Simulation summary

Task: estimate the DFT (LDA) result for L12 TiPd3 (biaxially strained by +2.4% in the (111) plane, cell otherwise fixed).
Answer: energy relative to the unstrained cell 25.32 meV/atom and mean in-plane stress, positive in tension 11.21 GPa

Q: What does PET-OMat-S (machine-learned potential) give for LaZn3Al in I4mm (uniaxial strain ε = -0.8% along [110])?
A: The energy relative to the unstrained cell is 0.287 meV/atom and the uniaxial stress, positive in tension is -0.589 GPa.

Q: What does DFT-PBEsol give for Zr6MoWN12 in Cm (+1.5% uniaxial strain along [010], other dimensions held)?
A: The energy relative to the unstrained cell is 2.953 meV/atom and the uniaxial stress, positive in tension is 5.433 GPa.

Task: estimate the rSCAN result for ordered Ge0.875Si0.125 in Cm (uniaxial strain ε = +0.75% along [100]).
Answer: energy relative to the unstrained cell 0.564 meV/atom and uniaxial stress, positive in tension 1.118 GPa

Q: What does DFT-PBEsol give for Zr4N3 in R3m (-0.8% biaxial strain in the (0001) plane)?
A: The energy relative to the unstrained cell is 2.215 meV/atom and the mean in-plane stress, positive in tension is -3.426 GPa.

Q: What does PET-OMat-S (machine-learned potential) give for CaFeOTe in P21/m (biaxially strained by +2% in the (001) plane, cell otherwise fixed)?
A: The energy relative to the unstrained cell is 7.443 meV/atom and the mean in-plane stress, positive in tension is 2.545 GPa.

Q: What does PET-OMat-S (machine-learned potential) give for PdPt4Ni3 in I4/mmm ((110) plane strained biaxially by +1.5%)?
A: The energy relative to the unstrained cell is 6.297 meV/atom and the mean in-plane stress, positive in tension is 4.799 GPa.

Task: estimate the MACE-MPA-0 (machine-learned potential) result for CoPt2 in I4/mmm ((001) plane strained biaxially by -1%).
Answer: energy relative to the unstrained cell 3.200 meV/atom and mean in-plane stress, positive in tension -3.685 GPa

Q: What does PET-OMat-S (machine-learned potential) give for TiW2NiSi4 in Pm (uniaxial strain ε = -1.2% along [010]) (remark: doubtful: it relaxed to a cell whose proportions differ from the given one's by over 8%)?
A: The energy relative to the unstrained cell is 0.624 meV/atom and the uniaxial stress, positive in tension is -1.035 GPa.

Task: estimate the MACE-MPA-0 (machine-learned potential) result for VAu4 in C2/m (+1.2% shear strain between [010] and [100]).
Answer: energy relative to the unstrained cell 0.411 meV/atom and shear stress 0.637 GPa

Task: estimate the PET-OMat-S (machine-learned potential) result for PdPtNi4B2 in Amm2 ((001) plane strained biaxially by -0.8%).
Answer: energy relative to the unstrained cell 0.920 meV/atom and mean in-plane stress, positive in tension -1.692 GPa

Task: estimate the PET-OMat-S (machine-learned potential) result for Pt4GeTe5 in R-3m ((11-20) plane strained biaxially by -1.2%).
Answer: energy relative to the unstrained cell 2.845 meV/atom and mean in-plane stress, positive in tension -1.711 GPa